DFT results

LAK on r2SCAN geometries predicts that an O atom (neighbours Ga at 1.85 Å (which has 4 O), Ga at 1.85 Å (4 O), In at 2.26 Å (5 O); 2.37 Å from the defect) at an O vacancy (charge +2; the missing O was bonded to 2 Ga and 1 Zn; nearest metals Ga at 2.1 Å, Ga at 2.7 Å, Zn at 2.7 Å, Ga at 3.4 Å and Zn at 3.9 Å) in a-InGaZnO4 (cooling rate 270 K/ps) (remark: such values missed their lab check; a learned potential made the glass) has a ¹⁷O C_Q of 5.29 MHz and an asymmetry parameter η of the electric field gradient tensor of 0.40.